First-principles data

At the r²SCAN level, an O atom (bonded to 1 In and 3 Zn; 2.87 Å from the defect) at interstitial H (charge -1; as a hydroxyl; nearest metals In at 2.2 Å, Zn at 2.4 Å, Zn at 2.5 Å, In at 2.5 Å and In at 2.9 Å) in a-In–Ga–Zn–O with cation ratio In:Ga:Zn = 5:1:6 (remark: not checked against measurements; a learned potential made the glass; metals trap two of the electrons, and in HSE06 such forms are almost never as stable as charge +1; includes a lasting rearrangement of the glass; without the cell's charged background, about 0.2 eV higher per unit of positive charge; with the core hole its sign may differ) shows an initial-state O 1s core-level binding energy shift relative to the O average in the defect-free film of 0.40 eV and a ΔE$_{B}$(O 1s, initial state) with respect to the same site in the defect-free cell of 0.09 eV.
At the PBE0-D3(BJ) level, the gas-phase reaction Nb(NEtMe)5 → Nb(NEtMe)4 + NEtMe shows a R(Nb-N_LG) in the reactant, LG = leaving group of 2.043 Å, a total Wiberg-Mayer bond order to the dissociating ligand of 0.92, a relaxed bond force constant k$_{relaxed}$ for the bond that dissociates of 247 N/m, a sum of Bader atomic charges over the leaving ligand in the reactant of -0.51 e and an unrelaxed electronic dissociation energy of 329 kJ mol⁻¹.
According to optB88-vdW//rev-vdW-DF2, the elementary step CH$_{3}$N(C)CH$_{2}$CHNC* → CH$_{3}$N(C)CH$_{2}$CH* + CN* on CoAl(110) with mixed Al/Co termination (remark: the same calculation in rev-vdW-DF2 missed its lab check) has a forward barrier E$_{a}$,fwd, referenced to the adsorbed reactant of 0.92 eV.
According to r²SCAN, an O atom (bonded to 1 In and 3 Zn; 3.94 Å from the defect) at interstitial H (charge -1; as a hydroxyl; nearest metals Zn at 2.3 Å, Zn at 2.4 Å, Zn at 2.5 Å, In at 2.5 Å and Zn at 2.7 Å) in a-In–Ga–Zn–O with cation ratio In:Ga:Zn = 2:1:3 (remark: not checked against measurements; a learned potential made the glass; it may ionize in a larger cell; metals trap two of the electrons, and in HSE06 such forms are almost never as stable as charge +1; includes a lasting rearrangement of the glass; without the cell's charged background, about 0.2 eV higher per unit of positive charge; with the core hole its sign may differ) has an initial-state O 1s core-level binding energy shift relative to the O average in the defect-free film of 0.15 eV and a ΔE$_{B}$(O 1s, initial state) with respect to the same site in the defect-free cell of 0.28 eV.